Simulation summary

r²SCAN predicts that NaAg2BiBr3Cl3 in P1 has a volume of 28.2 Å³ per atom.
EAM (force field) predicts that L10 NiFe in P4/mmm, no. 123 (+2.4% shear, axes [001] and [100]) has a lowest q = 0 optical phonon frequency ν<sub>opt</sub> (minus sign if imaginary) of 196.5 cm-1.
r2SCAN+D3(BJ) gives CdHfO<sub>3</sub> in R-3, no. 148 a lowest q = 0 optical phonon frequency ν<sub>opt</sub> (minus sign if imaginary) of 107.9 cm-1, an orientationally averaged electronic relative permittivity ε<sub>r</sub>,∞ of 4.288, a long-wavelength index of refraction (isotropic average) of 2.071 and a Δn (n<sub>e</sub> − n<sub>o</sub>) of -0.085.
HSE predicts that fluorite-type AuIn<sub>2</sub> (biaxially strained by +0.5% in the (110) plane) (remark: without LO-TO splitting) has a highest-frequency Γ mode without LO–TO splitting of 117 cm-1.
DFT-LDA gives NiAsSe in Pmn2<sub>1</sub>, no. 31 (remark: without LO-TO splitting) a highest-frequency Γ mode without LO–TO splitting of 276 cm-1.
MS2 gives Ca<sub>4</sub>H<sub>7</sub>F in P-43m, no. 215 a CBM effective mass of 0.63 m0.
vdW-DF2 gives ZrNbS<sub>3</sub>Te in P3m1, no. 156 a volume of 25.8 Å³ per atom.
DFT-LDA gives ZnIn<sub>4</sub>P<sub>4</sub>Se in R3m, no. 160 a volume of 24.4 Å³ per atom.
HSE predicts that HfNb<sub>2</sub>CN<sub>2</sub> in I4mm, no. 107 has a calculated energy band gap of 0.00 eV.
AM05 gives SrO<sub>2</sub> in C2/c, no. 15 (biaxially strained by -2.25% in the (001) plane) a calculated minimum direct band gap of 3.155 eV.
r²SCAN gives TaTi<sub>5</sub>C<sub>3</sub> in P31m, no. 157 a lowest q = 0 optical phonon frequency ν<sub>opt</sub> (minus sign if imaginary) of 165.8 cm-1.
PET-OMat-S (machine-learned potential) predicts that Ir<sub>4</sub>GeSi in P4mm, no. 99 has a heat of formation of -0.08 eV atom⁻¹.